1. a-InGaZnO4 (low density, 4.75 g/cc), Zn atom (bonded to 4 O; 3.82 Å from the defect) at an O vacancy holding two H (charge 0; as two H on metals; the missing O was bonded to 2 In and 1 Ga; nearest metals Ga at 1.9 Å, In at 2.3 Å, In at 2.3 Å, In at 3.5 Å and Zn at 4.0 Å): LAK on r²SCAN geometries (remark: such values missed their lab check; a learned potential made the glass) ⁶⁷Zn NMR quadrupolar coupling parameter C_Q 22.4 MHz